Vanadium (V, which isn't a vacancy) on La's site in hexagonal La2O3 in P-3m1 (charge +1, spin 1/2, about Cs symmetry, nucleus: La with 7 O at 2.36 to 2.64 Å, 4.0 Å from the atom with the most spin, mean of 2 alike) was studied in DD-PBE0 on HSE06 geometries (remark: hardly checked against measurements for such a metal; the isotropic part lacks core polarization), where its ¹³⁹La Fermi contact hyperfine coupling equals -1.32 MHz and its axial component T of the ¹³⁹La A-tensor (A∥ = a_iso + 2T) equals -0.38 MHz.